## GeSi2N4 [Pm], neutral N vacancy defect (site 2 of 8), pure-element reservoirs, 28-atom supercell
DFT-PBEsol results
formation energy: 3.70 eV

## antimony telluride [R-3m], two-dimensional structure, 3-layer
hybrid DFT (HSE06) results
theoretical smallest direct gap: 0.423 eV